Computed values

Sr3Au5 (Cmcm) by r2SCAN meta-GGA => states at Fermi level with spin-orbit coupling 0.34 per eV per atom
ScHfGa2 (P4/mmm) by r2SCAN meta-GGA => colour CIELAB (L*) 76, colour CIELAB (a*) -1, colour CIELAB (b*) 2, colour CIELAB (C*) 2
lutetium(III) oxide (R-3c) by r2SCAN meta-GGA => distance to the next valence band 0.00 eV
YZnAsS (R-3m) by r2SCAN meta-GGA => energy above hull 72 meV/atom, cohesive energy 4.18 eV/atom, density 4.93 g/cm³
LaTi2Ni2 (I4/mmm) by r2SCAN meta-GGA => resistivity times mean free path along worst axis 13.0 ×10⁻¹⁶ Ω m²
NaPaPuS4 (Imma) by r²SCAN+rVV10 => site moments (Pa) 0.92 μB, site moments (Pu) 4.73 μB
Y2ZnIn2 (C2/m) by r2SCAN meta-GGA => elastic constant (C46) -0.6 GPa
IrTlPbH6 (P3m1) by r2SCAN meta-GGA => nearest neighbours (Ir–H) 1.66 Å, nearest neighbours (Pb–H) 2.51 Å, nearest neighbours (Tl–H) 2.66 Å